Calculated properties

When ZnAlBSe4 [I-4] (on the lattice of ZnAlBS4) is calculated with B1WC, the calculated minimum vertical band gap is 3.481 eV.